Q: What does harmonic transition-state theory on rev-vdW-DF2 give for CH2CH* -> CH2C* + H* on γ-TiAl(110) with Al termination (remark: this method missed its lab check on barriers)?
A: The 200 °C forward rate constant, log10(k/s⁻¹) is 10.9, the 300 °C forward rate constant, log10(k/s⁻¹) is 11.4, the 400 °C forward rate constant, log10(k/s⁻¹) is 11.7 and the log10 of the reverse reaction rate per site in s⁻¹ at unit coverages and 300 °C is 6.1.